crystal & case & method & remark & Gibbs free energy barrier at 25 °C (largest rise from the reactants or any preceding minimum) [kJ/mol] & log₁₀(k_TST/s⁻¹) per bond (25 °C, [etchant] = 1 M) \\
\hline
reaction in which H2O2 oxidizes the Si-Si bond of the silicon model cluster Si(OH)F2-SiH3 in water & multistep oxidation in 1 M etchant with 3 extra explicit solvent waters & r²SCAN-D4/SMD//B3LYP-D4 & this method missed its lab check & 30.3 & 7.5 \\
the aqueous oxidation of the Ge-Si bond of GeH2(SiH3)-SiH3 (a cluster model of SiGe) by HO2⁻ & 6 further explicit waters, etchant at 1 mol/L, multistep oxidation & r²SCAN-D4/SMD//B3LYP-D4 & this method missed its lab check; ωB97M-V's barriers for Ge and SiGe are far above those from measured etch rates & 34.8 & 6.7 \\